First-principles data

compound, case, theory, remark, "max. Cl depth relative to the highest host atom (positive below, negative above) [Å]"
(2×1)-reconstructed silicon (100) surface with one chlorine atom bonded to each dimer atom, "one impact of a neutral 25 eV Cl atom, normal incidence, impact parameter 1.91 Å to Si (1.2 Å below the top) and 0.14 Å to another Si (2.5 Å below the top), slab at 0 K", r2SCAN molecular dynamics, "the slab is thin for this impact; one trajectory, not a mean", 2.58